{"compound": "orthorhombic GaAlAsSb", "space_group": "Pmc21", "system": "biaxially strained by +1% in the (100) plane", "method": "PET-MAD-S 1.6+D3(BJ) (machine-learned potential)", "average volume per atom [Å3/atom]": 25.9}